First-principles data

tetragonal LaNi2Ge2 in I4/mmm, (100) surface, 6.2-Å-thick slab by MACE-MPA-0 (machine-learned potential) → surface energy σ 1.2 J/m2